DFT results

[r2SCAN+rVV10] β-Si3N4(0001) covered with NH2 (6.0 nm⁻²) and NH (6.0 nm⁻²), band of the antisymmetric Si-N stretch of NH bonded to two Si (one mode per cell) at the reacting site after the step N-H* + SiH3(NiPr2) → N-SiH3* + HNiPr2, 1.5 nm² surface cell (remark: such values missed their lab check in r2SCAN+rVV10; the product may have lower forms): vibrational frequency in the harmonic approximation = 967 cm^-1
[r2SCAN+rVV10] bare Mo(110) surface, band of the umbrella of CH3 bonded to N (2 modes per cell) at the reacting site before the step NMe2* + H* → HNMe2 (earlier: HNMe2 dissociates at a bond to H), 1.1 nm² surface cell (remark: such values missed their lab check in r2SCAN+rVV10): position of the band's lowest-lying mode in the harmonic approximation = 1417 cm^-1, upper end of the band's harmonic frequency range = 1448 cm^-1
[r2SCAN+rVV10] short-circuited Ru(0001)/HfO2(111)/Ru(0001) capacitor with a polar Pca2_1 film, 6 cation planes thick, hcp Ru strained to fit the film, abrupt single-domain model, polarization counted from cubic fluorite, polarized from bottom to top, with one O vacancy just under cation plane 6 from the bottom (by its place in the cubic fluorite), on a site that is fourfold in the bulk, one per 45 Å², neutral cell, planes counted from the interface that the polarization points away from (remark: not checked against measurements; the vacancy moved to another sort of site, and these values are for that one): local density of states at the Fermi energy in cation plane 1 = 0.12 per eV per cation, local density of states at the Fermi energy in cation plane 2 = 0.0057 per eV per cation, local density of states at the Fermi energy in cation plane 3 = 0.00029 per eV per cation, local density of states at the Fermi energy in cation plane 4 = 0.00044 per eV per cation, local density of states at the Fermi energy in cation plane 5 = 0.0096 per eV per cation, local density of states at the Fermi energy in cation plane 6 = 0.19 per eV per cation
[r2SCAN on HSE06 geometries] monoclinic HfO2 in P21/c, Ca on Hf's site, charge -1, spin 1/2, about C1 symmetry, nucleus: O with 3 Hf at 2.04 to 2.16 Å, 2.65 Å from the atom with the most spin (remark: this charge is never the stable one): ¹⁷O CQ = -1.64 MHz, N↑ − N↓ in the atom's Voronoi cell = 0.098 electrons
[LAK on r2SCAN geometries] Ga-Zn-O in the amorphous phase (Ga:Zn at. ratio 2:1), Ga atom (bonded to 4 O at 1.81 to 1.87 Å) (the lower in coupling of 2 such), defect-free, melt-quenched sample 7 (remark: such values missed their lab check; a learned potential made the glass; the sign means little, as η is near 1): gallium-71 quadrupolar coupling C_Q = 8.3 MHz
[r2SCAN+rVV10] free-standing (001) slab of tetragonal (P42/nmc) Hf0.5Zr0.5O2 with 2 cation layers, indexing cell: 3.6 × 3.6 × 5.2 Å, cation order: alternating Hf/Zr planes, H2O coverage: 2 per 26 Å² cell on each face (remark: not checked against measurements; it may have no barrier to the lower form; the bare film was held to its symmetry; sensitive to the arrangement of H; only metastable): change in ionization potential relative to the bare film (from the bulk VBM, averaged over both surfaces) = -1.77 eV
[optB88-vdW//rev-vdW-DF2] SiH3N(CH3)2* dissociation to N(CH3)2* and SiH3* on Si-precovered, Si-terminated TaSi2(10-12) (11.8 added atoms/nm²), supercell area of 1.53 nm² (remark: not checked against measurements): ΔrE for separately adsorbed species = -0.66 eV
[HSE06] monoclinic ZrO2, defect pair of a chlorine-on-oxygen substitution and a tantalum-on-zirconium substitution, charge 0, spin 1, on the O site with 3 Zr at a mean 2.09 Å, about C1 symmetry, nucleus: Zr with 7 O at 2.05 to 2.28 Å, 3.19 Å from the atom with the most spin: N↑ − N↓ in the atom's Voronoi cell = 0.058 electrons, integrated s spin density inside the atomic PAW sphere = 0.005 electrons, d-orbital spin population in the atom's PAW sphere = 0.039 electrons, atomic f spin population ρf (PAW sphere) = 0.001 electrons